DFT results

Formula  Symmetry  System  Functional  Remark  Result
rhombohedral strontium diiodide  R-3m, rhombohedral  isolated sheet, thickness of 3 layers  rVV10  -  ionisation energy 6.64 eV
rhombohedral ordered In0.6Al0.4N  R-3m, rhombohedral  neutral In vacancy (site 2 of 2), periodic cell with 40 atoms  r2SCAN meta-GGA  -  average outward displacement of the defect's nearest neighbors 0.099 Å; maximum host-atom displacement Δr_max 0.137 Å
ScAgP2Se6  P-31c  sheet, 1 layer  MACE-MPA-0+D3(BJ) (machine-learned potential)  -  cleavage energy 0.39 J/m²
monoclinic In6P2As3Sb(110) surface  P2/m, monoclinic  3.4 Å thick layer  DFT-LDA  -  ionisation energy 4.77 eV
orthorhombic Na2CdBr4  Cmmm, orthorhombic  Pb at the Na position, 1 of 8 replaced  r2SCAN+rVV10  -  ΔE_sub 3.80 eV
tetragonal Ti3Nb2Ru5(110) surface  P4/mmm, tetragonal  6.5 Å thick layer  DFT (PBEsol)  -  calculated electronic band gap 0.00 eV
InGa4PSb4  R3m  -  HSE06 hybrid DFT  doubtful: it includes the strain energy of another functional's geometry  ΔH_f -0.21 eV/atom
orthorhombic Sc2SiSe(001) surface  Cmcm, orthorhombic  5.6 Å thick layer  PET-OMAD-S (machine-learned potential)  -  surface energy σ 1.33 J/m²